{"compound": "parallel-oriented MoS2 bilayer during a lateral shift of its top layer from AbA BcB to AbA CaC stacking", "system": "under a normal load of 2 GPa, stacking sequence read from the bottom, uppercase = anion", "method": "rev-vdW-DF2", "remark": "not checked against measurements; sensitive to the choice of valence shells", "energy of a shear domain wall (Frenkel-Kontorova model) [eV/nm]": 1.263, "energy of a tensile domain wall (Frenkel-Kontorova model) [eV/nm]": 2.041, "width of a tensile domain wall (Frenkel-Kontorova model) [nm]": 4.69}